| formula | symmetry | system | theory | remark | computed bandgap energy [eV] |
|---|---|---|---|---|---|
| Ir2PdNiSi4 | No. 6 | - | DFT-PBEsol | - | 0.0 |
| ReSTe | No. 216 | (001) surface plane, 10.0 Å film | DFT-HSE06 | doubtful: the k-mesh, or the interpolation on it, may be too coarse | 0.0 |
| Ga3Al2P4As | R3m | (11-20) surface, 7.9 Å film | DFT-PBE | - | 1.3 |
| SnSi2 | No. 12 | (100) surface plane, 6.2 Å film, hydrogen-capped | DFT-HSE06 | - | 1.8 |